monoclinic In2PbBr2I2 (C2/m), +2.4% biaxial strain parallel to (100) by PBEsol => V/N 37.8 Å3/atom